B4 Co1 Y1 (Pbam) by r2SCAN meta-GGA -> net moment 0.0 μB/atom
O7 Ti2 Tl2 (C2/m) by r2SCAN meta-GGA -> net moment 0.0 μB/atom
O8 Sn1 Zr3 (Pc) by HSE06 hybrid DFT -> net moment 0.0 μB/atom
La1 O6 Sb1 Si1 (P312) by HSE06 hybrid DFT -> net moment 0.0 μB/atom